Computed values

Q: What does DFT (PBEsol) give for fluorite-type CoSi$_{2}$ (space group Fm$\bar{3}$m) (-1.5% biaxial strain in the (001) plane)?
A: The density of states within about 0.2 eV of the Fermi level is 0.338 states/eV per atom, the mean Fermi velocity is 7.502 10⁵ m/s, the energy relative to the unstrained cell is 4.353 meV/atom and the mean in-plane stress, positive in tension is -3.494 GPa.

Task: estimate the r²SCAN+SOC result for Zn$_{4}$ZrN$_{2}$As$_{2}$ (space group P4/mmm) (remark: doubtful).
Answer: density of states within about 0.2 eV of the Fermi level 0.089 states/eV per atom

Task: estimate the MACE-MPA-0 (machine-learned potential) result for FeGe$_{2}$ (space group P4/mmm).
Answer: formation energy -0.04 eV/atom

Q: What does PET-OMat-S (machine-learned potential) give for ZrNb$_{3}$ (space group Cmmm) (-2.4% biaxial strain in the (001) plane)?
A: The volume is 19.1 Å³/atom.